DFT results

| Compound | Space group | System | Method | Average nearest-neighbor outward relaxation at the defect site [angstrom] | Maximum atomic displacement in the host lattice [angstrom] |
|---|---|---|---|---|---|
| RaMn2Bi2 | I4/mmm, No. 139 | neutral bismuth on the manganese site (BiMn), supercell of 25 atoms | PBEsol | 0.316 | 0.330 |